Simulation summary

With HSE06//r2SCAN+rVV10, we obtain for a restructured fluorinated hexagonal-La2O3(0001) slab with F, after exchanging 0.8 O per nm² for 2 F each (1.20 nm² cell) a highest occupied level of the slab's upper half (relative to vacuum) of -7.01 eV and a lowest unoccupied level of the slab's upper half (relative to vacuum) of -0.90 eV. With HSE06//r2SCAN+rVV10, we obtain for the initially bare rutile SnO2(110) surface at HBr coverage of 0.8 nm⁻² (1.29 nm² cell) (remark: sensitive to the slab's thickness) a highest occupied level of the slab's upper half (relative to vacuum) of -8.43 eV and a lowest unoccupied level of the slab's upper half (relative to vacuum) of -6.15 eV. With r2SCAN+rVV10, we obtain for Si(100) slab with I surface coverage of 10.2 atoms per square nanometre, built from the bare p(2×2) surface with buckled dimers (1.18 nm² cell) (remark: a rebuilt layer, which a real surface needn't reach; this method missed its lab check on level shifts) a highest occupied level of the slab's upper half (relative to vacuum) of -5.79 eV and a lowest unoccupied level of the slab's upper half (relative to vacuum) of -4.33 eV. With HSE06//r2SCAN+rVV10, we obtain for initially bare diamond(100), with symmetric dimers (2×1), after adsorbing 15.8 HF per nm² (1.01 nm² cell) (remark: r2SCAN+rVV10 missed its lab check on level shifts; r2SCAN+rVV10's magnetism here may be an artefact) a highest occupied level of the slab's upper half (relative to vacuum) of -7.72 eV and a lowest unoccupied level of the slab's upper half (relative to vacuum) of -1.59 eV. With HSE06//r2SCAN+rVV10, we obtain for an otherwise bare Y2O3(111) slab in the bixbyite structure carrying 4.6 adsorbed HBr per nm² (1.94 nm² cell) (remark: a rebuilt layer, which a real surface needn't reach) a highest occupied level of the slab's upper half (relative to vacuum) of -7.58 eV and a lowest unoccupied level of the slab's upper half (relative to vacuum) of -2.24 eV. Calculations on β-Si3N4(10-10) (4.5 NH2 nm⁻², 4.5 NH nm⁻²) covered with 3.0 nm⁻² of adsorbed HF (1.32 nm² cell) with r2SCAN+rVV10 yield a highest occupied level of the slab's upper half (relative to vacuum) of -4.60 eV and a lowest unoccupied level of the slab's upper half (relative to vacuum) of -0.61 eV.